{"compound": "amorphous WO3 with 4.1 OH per nm² (a model of tungsten's native oxide)", "system": "butylphosphonic acid adsorbed, 1.46 nm² cell, gas at 10 Pa", "method": "transition-state theory on optB88-vdW//r2SCAN+rVV10", "remark": "not checked against measurements; one patch of a glass that a learned potential made", "log10 of the equilibrium fractional coverage by the intact molecule, ignoring reactions (250 °C)": 0.0}
{"compound": "amorphous Al2O3 with 7.2 OH/nm²", "system": "HfCl4 adsorbed on a full inhibitor layer of ethanol (bound by EtOH + OH* → C2H5O* + H2O; 5.4 per nm²), less one molecule per cell,, cell footprint 1.11 nm², gas pressure set to 10 Pa", "method": "transition-state theory on rev-vdW-DF2//r2SCAN+rVV10", "remark": "not checked against measurements; one patch of a glass that a learned potential made; the slab has a lower form; with estimated vibrations", "log10 of the equilibrium fractional coverage by the intact molecule, ignoring reactions (250 °C)": -1.5}
{"compound": "β-Si3N4(0001) with 6.0 OH and 6.0 NH per nm²", "system": "3-hexyne adsorbed, 1.50 nm² cell, gas at 10 Pa", "method": "transition-state theory on rev-vdW-DF2//r2SCAN+rVV10", "remark": "not checked against measurements; the slab has a lower form", "log10 of the equilibrium fractional coverage by the intact molecule, ignoring reactions (250 °C)": -8.1}
{"compound": "amorphous SiO2 with 4.1 OH/nm²", "system": "MoO2Cl2 adsorbed on a full inhibitor layer of hexamethyldisilazane (bound by SiMe3(NHSiMe3) + H* → SiC3H9* + SiC3H11N; 2.8 per nm²), less one molecule per cell,, cell footprint 1.45 nm², gas pressure set to 10 Pa", "method": "transition-state theory on optB88-vdW//r2SCAN+rVV10", "remark": "not checked against measurements; one patch of a glass that a learned potential made; the slab has a lower form; with estimated vibrations", "log10 of the equilibrium fractional coverage by the intact molecule, ignoring reactions (400 °C)": -8.3}